Computed values

* bare Mo(110), MoCl5 adsorbed on a full inhibitor layer of 3-hexyne (bound by hexyne → C6H9* + ½ H2; 3.3 per nm²), 1.54 nm² cell: r2SCAN+rVV10 (remark: the adsorbed precursor is ionized, so this holds only at about one per cell) d(Cl_mol···H_inh), shortest 2.65 Å, z(Mo, precursor) − z(top heavy atom, undisturbed layer) 2.5 Å, net QTAIM (Bader) charge of the adsorbed species -0.77 e